Calculated properties

Sc4Ni3Si (space group Pmm2); r²SCAN; Im ε_inter at ħω = 3 eV: 12; Im ε_inter at ħω = 5 eV: 7.1